1. Pt2Te3 (R-3m, No. 166): the Boltzmann equation for a metal (on r2SCAN's electron-phonon coupling, with PBEsol's spin-orbit correction) conduction-electron mean free path at 300 K calculated with r2SCAN plus any correction for spin-orbit interaction 10.2 nm, r2SCAN electron-phonon resistivity at 300 K, SOC-corrected where applicable 32.98 μΩ·cm, r2SCAN square-wire resistivity ρ (w = 8 nm, T = 300 K, any SOC correction included) 48.4 μΩ·cm, τ_Drude (300 K, r2SCAN, SOC-corrected where applicable) 17.6 fs, resistivity anisotropy ρ_max/ρ_min 4.23, electrical resistivity due to phonon scattering at 300 K along the least resistive direction 24.58 μΩ·cm
2. c-Si, temperature: 600: DFT (r2SCAN) lattice thermal conductivity along the c axis at 600 K (BTE, r2SCAN) 67.38 W/m-K
3. Zr2CoSi2 (C2/m, No. 12): DFT (r2SCAN) net spin moment 0.00 μB/atom
4. CaBr4 (C2/m): DFT (r2SCAN) E_form -1.36 eV per atom
5. Gd2Zr2O7 pyrochlore: HSE06, on the structure from r2SCAN, of the electrons alone, at long wavelengths birefringence Δn calculated with HSE06 0.000, n (HSE06) 2.047
6. AgZn2GaSe4 (I-42m, No. 121), gap: HSE06, wavelength: 589, thickness: 500: DFT (r2SCAN) computed Kane energy EP of the lowest direct interband transition 3.25 eV
7. GdBiTe3 (R3m, No. 160): DFT (r2SCAN) mean atomic volume 36.2 Å³ per atom
8. Ti4Zn2O (C2/m, No. 12): DFT (r2SCAN) mean atomic volume 14.2 Å³ per atom